We ran r²SCAN on BaCaPt2Zn2 (#164) and found that its intraband plasma frequency is 4.27 eV, its rms band velocity at the Fermi level is 7.26 ×10⁵ m/s, its figure of merit ρ_0λ is 20.6 ×10⁻¹⁶ Ω m², its ω_p,min is 2.12 eV, its Drude plasma energy (maximum over directions) is 5.01 eV and its best-axis ρλ is 15.5 ×10⁻¹⁶ Ω m².

When YPdAuZn (#160) is calculated with r²SCAN, the average QTAIM charge of Y is 1.79 e, the average QTAIM charge of Pd is -0.93 e, the average QTAIM charge of Au is -1.14 e and the average QTAIM charge of Zn is 0.28 e.